DFT results

With r2SCAN, we obtain for a Zn atom (neighbours O at 1.89, 1.92, 1.99 and 2.14 Å; nearest metal Zn at 2.73 Å; 2.5 Å from the defect) at an O vacancy holding two H (charge +1; as two H on metals; the missing O was bonded to 1 In and 3 Zn; nearest metals Zn at 1.8 Å, In at 2.0 Å, Zn at 2.1 Å, Zn at 3.0 Å and Zn at 3.1 Å) in amorphous InGaZnO4 of low density (4.75 g/cm³) (remark: a learned potential made the glass; the structure isn't a minimum in HSE06; this form is never the stable one in HSE06) a net s spin on the atom (in its PAW sphere) of -0.002 electrons, a net p spin on the atom (in its PAW sphere) of -0.003 electrons and a net d spin on the atom (in its PAW sphere) of 0.005 electrons.
With ωB97M-V//ωB97X-D3(BJ), we obtain for the gas-phase reaction SiCl₃(O₂CH)⁻ → SiCl₃⁻ + O₂CH (remark: not checked against measurements) a dissociation energy at 0 K of 2.83 eV.
Calculations on one V atom on a perfect, vacancy-free 1H-MoS₂ ML sheet (freestanding) with HSE06+rVV10 on r2SCAN+rVV10 geometries (remark: not checked against measurements; assumes that the spin changes freely) yield a barrier to pass through the sheet from where it lands of 2.48 eV.
Calculations on the (Sn_Si–Ga_Si) defect complex in elemental silicon-I (charge 0, spin 1/2, about C3v symmetry, nucleus: Ga with 3 Si at 2.36 to 2.37 Å and 1 Sn at 2.66 Å, part of the defect, 2.66 Å from the atom with the most spin) with r2SCAN on HSE06 geometries (remark: probably depends on the cell's size) yield a net spin on the atom (in its Voronoi cell) of 0.105 electrons.
With B3LYP-D4/C-PCM, we obtain for the second intermediate in the aqueous cleavage of the Si-F bond of SiH3-F by water (3 further explicit waters, in pure water, associative path; at this point: adduct) a Si-F distance (bond to the leaving group) of 1.769 Å, a Si-O distance (new bond) of 1.870 Å and an angle between the new bond and the bond to the leaving group of 177 degrees.
With r2SCAN (VASP), we obtain for P substituting for As at an intrinsic stacking fault (ISF) on (111) in gallium monoarsenide (GaAs) (No. 216) (charge 0) (remark: not checked against measurements; no larger than its uncertainty) a change in the fault energy per 1% of sites (of the As sites, estimated for a dilute random solution) of -0.1 mJ/m².
Calculations on polar orthorhombic (Pca21) Hf₀.₅Zr₀.₅O₂ with Sr on 3.12% of the cation sites and compensating vacancies on 1.56% of the O sites ((001) film at -2% biaxial strain, one quasi-random Zr16Hf15SrO63 cell) with PBEsol (remark: not checked against measurements) yield a lattice constant a of 5.148 Å, a lattice constant b of 4.939 Å and a lattice constant c of 5.151 Å.
Calculations on the gas-phase ion-pair formation e⁻ + BMeBr → BMe⁺ + Br⁻ + e⁻ with ωB97M-V//ωB97X-D3(BJ) (remark: not checked against measurements) yield a thermochemical threshold energy at 0 K of 8.68 eV.
Calculations on the reaction Zn* + F* + Zn(C2H5)2(g) → Zn(C2H5)* + ZnF(C2H5)(g) at a top Zn atom (originally bonded to 4 F and 1 O) on fluorine-passivated wurtzite ZnO(101̄0) with 11.9 fluorine atoms per nm² (1.34 nm² cell) with r2SCAN+rVV10 (remark: not checked against measurements; the surface is metastable, as it has a lower form) yield a reaction energy of the ligand's uptake of 0.29 eV.
Calculations on SnCuLu (No. 186) (r2SCAN structure) with LAK + Boltzmann transport with a constant mean free path (remark: not checked against measurements) yield a transverse orbital magnetoresistance Δρ/ρ (averaged over three axes, with field times mean free path at 100 T nm) of 0.93 %, a transverse orbital magnetoresistance Δρ/ρ (averaged over three axes, with field times mean free path at 1000 T nm) of 64 %, a longitudinal orbital magnetoresistance Δρ/ρ (averaged over three axes, with field times mean free path at 100 T nm) of 0.14 % and a longitudinal orbital magnetoresistance Δρ/ρ (averaged over three axes, with field times mean free path at 1000 T nm) of 5.0 %.
Calculations on AuLaGe (No. 186) (r2SCAN structure) with r2SCAN + spin-orbit coupling yield a product ρλ of resistivity and mean free path (constant mean free path, along a) of 62.5 ×10⁻¹⁶ Ω m², a product ρλ of resistivity and mean free path (constant mean free path, along c) of 163 ×10⁻¹⁶ Ω m² and a product ρλ of resistivity and mean free path (constant mean free path, from the conductivity's mean over directions) of 78.7 ×10⁻¹⁶ Ω m².
With transition-state theory on rev-vdW-DF2//r2SCAN+rVV10, we obtain for the reaction Hf(NMe2)4 → C8H23HfN4* + H* (by C-H scission; Hf(NMe2)4 = tetrakis(dimethylamido)hafnium) at a full inhibitor layer of pyridine (bound by pyridine → C5H4N* + ½ H2; 4.6 per nm²) on Mo (110), bare (1.54 nm² cell, gas at 10 Pa) (remark: not checked against measurements; with estimated vibrations) a Arrhenius activation energy of the reaction from the adsorbed state (250 °C) of 2.01 eV, a log10 of the rate constant of the reaction from the adsorbed state in s⁻¹ (250 °C) of -10.2 and a log10 of the reaction probability per collision (250 °C) of -24.7.
With r2SCAN ΔSCF on r2SCAN+rVV10 geometries, we obtain for a C atom (bonded to 2 F and C; one of 2 alike) of gaseous hexafluorobutadiene (C4F6) (isolated molecule) a core-level C 1s binding energy (from the vacuum level, calibrated to one measured line) of 296.10 eV, a core-level C 1s binding-energy shift (relative to C bonded to 4 H in gaseous CH4) of 5.26 eV, an initial-state part of the C 1s shift (relative to C bonded to 4 H in gaseous CH4) of 6.24 eV and a final-state (screening) part of the C 1s shift (relative to C bonded to 4 H in gaseous CH4) of -0.98 eV.
Calculations on polar orthorhombic (Pca21) HfO₂ with Lu on 18.8% of the cation sites and compensating vacancies on 4.69% of the O sites (stress-free, one quasi-random Hf26Lu6O61 cell, uniform polarization reversal with the polar and spacer layers swapping roles) with r2SCAN+rVV10 (remark: this method missed its lab check; the polar phase is strongly distorted; a more distorted form of the stress-free polar phase is lower; real films switch at far lower fields) yield an intrinsic coercive field from the path's steepest slope (forward) of 10.4 MV/cm and an intrinsic coercive field from the path's steepest slope (backward) of 1.7 MV/cm.
Calculations on AuIn2 (Fm-3m) ((111) top surface, current along [10-1], single crystal with fully diffuse surfaces) with r2SCAN + a Boltzmann size-effect model (remark: not checked against measurements; its bulk resistivity comes from a calculation that missed its lab check) yield a square-wire resistivity at 295 K (5 nm wide) of 31.9 μΩ cm, a square-wire resistivity at 295 K (10 nm wide) of 19.6 μΩ cm and a square-wire resistivity at 295 K (20 nm wide) of 13.4 μΩ cm.
Calculations on the etch step (*Ge)3GeH + H2O(g) → (*Ge)3Ge(OH) + H2(g) (H2O replacing H) on Ge(111), with one H on each top Ge atom (1.25 nm² cell) with HSE06-D3(BJ)//r2SCAN+rVV10 with a CCSD(T) cluster correction (remark: r2SCAN+rVV10 missed its lab check on barriers) yield an activation barrier (from the adsorbed state) of 2.09 eV, a transition-state energy (relative to the separated reactants) of 1.99 eV, a reverse barrier (from the adsorbed products) of 1.98 eV and an overall barrier (largest rise from any state to a later one, desorption included) of 2.09 eV.